Simulation summary

LAK on r2SCAN geometries gives an O vacancy holding one H (charge 0; as H on metal; the missing O was bonded to 1 In and 3 Ga; nearest metals Ga at 1.8 Å, Ga at 2.0 Å, Ga at 2.4 Å, In at 2.5 Å and Ga at 3.3 Å) in amorphous In-Ga-Zn oxide (In:Ga:Zn = 1:4:1) (remark: not checked against measurements; a learned potential made the glass; this form is never the stable one in HSE06) a standard deviation of the whole ESR pattern from In, Ga and H hyperfine splittings of 99.7 mT, a standard deviation of the whole ESR pattern from In, Ga and H hyperfine splittings (without the nucleus that adds most) of 18.0 mT and a participation ratio of the spin (as a share of a cell of about 170 atoms) of 0.034.
DD-PBE0 on HSE06 geometries predicts that interstitial F next to interstitial H in α-quartz SiO2 (P3221) (charge +1, spin 1/2, about C1 symmetry, nucleus: Si with 4 O at 1.60 to 1.81 Å and 1 F at 1.63 Å, 1.81 Å from the atom with the most spin) (remark: HSE06, which gave the structure, may spread the hole too far; the isotropic part lacks core polarization) has an isotropic ²⁹Si hyperfine coupling a of 22.4 MHz and an axial ²⁹Si hyperfine coupling b (A∥ = a + 2b) of -0.98 MHz.